Calculated properties

F on O's site in amorphous In-Zn oxide (In:Zn = 1:3), at an O site originally bonded to Zn at 1.95 Å, Zn at 2.00 Å, Zn at 2.03 Å, In at 2.05 Å | HSE06 (remark: a learned potential made the glass; not checked against measurements; one site in one model; one of its charges may have a lower form; includes a lasting rearrangement of the glass) | transition level below conduction band (+1/-1): -1.61 eV
HfZrO4 (space group Cmmm), F_O, Wyckoff site 4g with 1 Hf and 2 Zr neighbors at an average distance of 2.10 Å | DD-RSH-CAM (remark: a lower state may be missing; the carriers may be the host's own; a charge may not be stable; this method missed its lab check) | transition level below conduction band (0/-1): 0.36 eV
nitrogen substituting for oxygen in amorphous InGaZnO4, replacing O at a site with unrelaxed neighbours Ga at 1.92 Å, Zn at 2.00 Å, Ga at 2.11 Å, In at 2.25 Å | HISS (remark: a learned potential made the glass; not checked against measurements, and a related check on crystals missed; a single hole may be bound too weakly; one site in one model; includes a lasting rearrangement of the glass) | transition level below conduction band (0/-1): 1.84 eV | transition level above valence band (0/-1): 1.47 eV
Cl on O's site in amorphous In-Zn oxide (In:Zn = 1:5), at an O site originally bonded to Zn at 1.96 Å, Zn at 1.99 Å, Zn at 2.01 Å, Zn at 2.09 Å | HISS (remark: a learned potential made the glass; not checked against measurements; one site in one model; one of its charges may have a lower form; the ion has left its site, so it's more like an interstitial near a neutral vacancy; includes a lasting rearrangement of the glass) | transition level below conduction band (+1/-1): -1.09 eV
F on O's site in amorphous In-Ga-Zn oxide (In:Ga:Zn = 3:1:2), at an O site originally bonded to Zn at 1.94 Å, Ga at 1.95 Å, Zn at 2.06 Å, In at 2.24 Å | DD-PBE0 (remark: a learned potential made the glass; not checked against measurements; one site in one model; one of its charges may have a lower form; may include the glass's own relaxation; includes a lasting rearrangement of the glass) | transition level below conduction band (+1/-1): -1.52 eV
substitutional F at the O site in a-InGaZnO with In:Ga:Zn = 5:1:3, O site, defect-free cell: d(O–Ga) = 1.92 Å, d(O–Zn) = 2.14 Å, d(O–In) = 2.26, 2.28 Å | HSE06 (relaxed in HSE06) (remark: a learned potential made the glass; not checked against measurements; one site in one model; one of its charges may have a lower form) | transition level below conduction band (+1/-1): -0.87 eV
2H-MoS2 (space group P6_3/mmc), Pt_Mo | HSE06 (remark: spin-orbit coupling matters here, and is left out; less sure for a partly filled d or f shell) | transition level below conduction band (0/-1): 0.72 eV
interstitial O in amorphous In-Ga-Zn-O with an In:Ga:Zn atomic ratio of 1:3:6, at the position where it settles into a peroxide moiety at charge 0, one O threefold coordinated by Zn at 1.92, 1.95 and 2.24 Å, the other twofold at 1.98 and 2.10 Å | r2SCAN (remark: a learned potential made the glass; not checked against measurements, and a related check on crystals missed; the RPA puts such levels lower in energy; one site in one model; includes a lasting rearrangement of the glass) | transition level below conduction band (0/-2): 1.26 eV